Hg5 S1 Te4 (R3m, rhombohedral)
functional: DFT-PBE
remark: doubtful
density of states within about 0.2 eV of the Fermi level: 0.055 states/eV per atom

Ga1 Rh1 Ti2 (Pmmm, orthorhombic)
functional: DFT-PBEsol
density of states within about 0.2 eV of the Fermi level: 1.008 states/eV per atom
mean Fermi velocity: 2.871 10⁵ m/s

Au1 Ni1 Sb2 (P3̄m1, trigonal)
functional: DFT-PBE
density of states within about 0.2 eV of the Fermi level: 0.437 states/eV per atom
mean Fermi velocity: 6.768 10⁵ m/s

Ca3 In2 N2 Zr3 (P4̄m2, tetragonal), at the lattice parameters of Sr₃Zr₃In₂N₂
functional: DFT-PBEsol
remark: doubtful
density of states within about 0.2 eV of the Fermi level: 0.572 states/eV per atom

Cu1 Hg3 S4 (Pmm2, orthorhombic), ε_biax = -2% in the (010) plane
functional: DFT-PBEsol
density of states within about 0.2 eV of the Fermi level: 0.383 states/eV per atom
energy relative to the unstrained cell: 5.431 meV/atom
mean in-plane stress, positive in tension: -1.821 GPa

TaSiC2 (P63mc)
functional: DFT-PBE
density of states within about 0.2 eV of the Fermi level: 0.338 states/eV per atom

In (I4/mmm, tetragonal)
functional: PW91
density of states within about 0.2 eV of the Fermi level: 0.464 states/eV per atom
mean Fermi velocity: 14.24 10⁵ m/s

Ag2 Al1 Cu2 (R3m, rhombohedral), ε_biax = -1.6% in the (0001) plane
functional: DFT-r2SCAN
density of states within about 0.2 eV of the Fermi level: 0.270 states/eV per atom

Al2 C1 N1 Zr4 (P3̄m1, trigonal)
functional: DFT-PBE
density of states within about 0.2 eV of the Fermi level: 0.365 states/eV per atom

B3 P4 Sb1 (P4̄m2, tetragonal)
functional: DFT-PBE
density of states within about 0.2 eV of the Fermi level: 0.191 states/eV per atom

SnSi4CGe4 (Cm)
functional: DFT-PBEsol
density of states within about 0.2 eV of the Fermi level: 0.080 states/eV per atom

zinc blende CuF
functional: DFT-PBEsol
density of states within about 0.2 eV of the Fermi level: 1.327 states/eV per atom
mean Fermi velocity: 0.929 10⁵ m/s
energy relative to the I4/mmm structure: 77.94 meV/atom